DFT results

* Zn2HfO4 [C2/m]: MACE-MPA-0+D3(BJ) (machine-learned potential) formation energy per atom -2.45 eV/atom
* RbScGeCl6 [P312]: r2SCAN+rVV10 volume 30.4 Å3/atom
* cubic Cs2HfBr6: DFT (PBEsol) ε(0) 7.4
* GdSc4 [I4/mmm]: DFT (PBEsol) (remark: not the ground state) N(E) within ~0.2 eV of E_F 1.789 states/eV per atom, degree of spin polarisation around E_F -4.41 %, G_H 23.49 GPa, Hill Young's modulus E_H 60.90 GPa, stiffness matrix element C11 90.84 GPa, stiffness matrix element C12 16.85 GPa